Computed values

1. subsurface interstitial O under the Ru(10-11) surface, the most weakly bound atom of an adsorbed layer of 15.1 O atoms/nm² (10 per cell), with the others left on the surface, most stable site 2.15 to 4.3 Å deep: rev-vdW-DF2 largest shift in a host atom's position caused by all oxygen atoms in the cell 0.39 Å, host-lattice strain energy per cell due to all O atoms 2.97 eV
2. Ge(100)-(2×1), with one H on each dimer atom, etch step (*Ge)2(*GeH)Ge• + Cl2(g) → (*Ge)2(*GeH)GeCl + Cl(g) (the dangling bond taking Cl from Cl2), 1.28 nm² cell: r²SCAN+rVV10 (remark: other bonds change too; without the halogen atom's spin-orbit coupling) zero-point energy correction to the reaction energy from separated reactants to separated products 0.00 eV
3. α-quartz GeO2 (P3121), interstitial Ru: HSE06 (remark: a lower state may be missing; less sure for a partly filled d or f shell; a charge may not be stable; the host's gap may be too narrow; this method missed its lab check) transition level ε(+1/0) measured down from the CBM 1.85 eV
4. amorphous In-Ga-Zn oxide (In:Ga:Zn = 2:3:1), O atom (bonded to 1 In and 2 Ga; 3.28 Å from the defect) at an O vacancy with one H 2.1 Å away (charge -1; as H on metal; the missing O was bonded to 1 In and 2 Ga; the metals nearest to the vacant site are Ga at 1.6 Å, Ga at 1.6 Å, In at 2.3 Å, Ga at 3.5 Å and Ga at 3.8 Å): r2SCAN (remark: such values missed their lab check; a learned potential made the glass; metals trap two of the electrons, and in HSE06 such forms are almost never as stable as charge +1) electric quadrupole coupling constant C_Q of the O-17 nucleus 2.86 MHz, electric field gradient asymmetry parameter 0.71
5. gaseous TaO2, name: tantalum dioxide: ωB97M-V//ωB97X-D3(BJ) (remark: lacks much of the ion's spin-orbit lowering) adiabatic electron affinity (AEA) 2.30 eV
6. the aqueous cleavage of the Si-N bond of SiF3-NHSiH3 (a cluster model of silicon nitride) by two HF, 3 further explicit waters, etchant at 1 mol/L, its parts already together, associative path: ωB97M-V/SMD//B3LYP-D4 (remark: this method missed its lab check; rough, as its top isn't a saddle; ωB97M-V's Si-N barriers are far below those from measured etch rates) implicit-solvent correction to the activation free energy at 25 °C -41.9 kJ/mol, thermal correction to ΔH‡ at 25 °C (ZPE not included) 5.2 kJ/mol, −TΔS contribution to ΔG‡ at 25 °C -12.3 kJ/mol
7. α-cristobalite SiO2(101) with 2.4 trimethylsilyl-capped oxygen atoms and 2.4 OH groups per nm², band of the symmetric Si-C stretch of CH3 bonded to Si (one mode per cell) at the reacting site after the step O-H* + SiMe3(NMe2) → O-SiMe3* + HNMe2, slab model with a cell area of 1.6 nm²: r²SCAN+rVV10 (remark: one of several forms of this termination; the product may have lower forms) ⟨d⟩ of the stretching bonds 1.864 Å, Cartesian force constant of the bonded pair projected onto the bond axis 14.9 eV/Å²
8. amorphous In-Ga-Zn oxide (In:Ga:Zn = 2:1:3), O atom (bonded to 1 In, 1 Ga and 2 Zn; 3.85 Å from the defect) at two interstitial H from a split H2 (charge 0; as one H on metal and a hydroxyl; the metals nearest to either H are Zn at 1.7 Å, Zn at 1.8 Å, Zn at 2.2 Å, In at 2.6 Å and In at 2.8 Å): r2SCAN (remark: such values missed their lab check; a learned potential made the glass) electric quadrupole coupling constant C_Q of the O-17 nucleus -3.18 MHz, electric field gradient asymmetry parameter 0.56
9. Ta on the Si site at the (112)[1-10] symmetric tilt grain boundary in C11b WSi2, 0.82 nm² per solute atom: PBEsol (remark: not checked against measurements) effect of solute on work of separation, per solute atom, Rice-Wang (positive = cohesion-enhancing, negative = embrittling), ground-state solute site on either fracture surface 0.52 eV
10. Ca at the Σ5 (310)[001] symmetric tilt grain boundary in fcc Cu, one solute atom per 0.81 nm²: r2SCAN (remark: this method missed its lab check) ΔE_seg for the most stable segregation site, bulk Cu substitutional reference (negative = attractive) -2.08 eV
11. the reaction MoF5* → MoF4* + F* on Mo/Si-terminated tetragonal MoSi2(110): rev-vdW-DF2 (remark: this method puts whole depositions too far uphill) reaction energy with each species adsorbed separately -0.61 eV
12. dissociation of adsorbed HCOOH into adsorbed COOH and H on (CH3)3CN-precovered Mo(321) (3.0 (CH3)3CN per nm²), periodic surface cell of 1.67 square nanometres: harmonic transition-state theory on rev-vdW-DF2 (remark: this method missed its lab check on clean surfaces' barriers; the layer rearranges into a lower form than its reference; the layer has a lower arrangement that the search missed; counts from the reactant's rearranged layer; the search may have missed a lower arrangement of the layer) log10 of the forward rate coefficient in s⁻¹ at 200 °C 12.6, log10 of the forward rate coefficient in s⁻¹ at 300 °C 12.7, log10 of the forward rate coefficient in s⁻¹ at 400 °C 12.8, log10 of the reverse rate constant in s⁻¹ at 300 °C, per site at unit coverages 4.8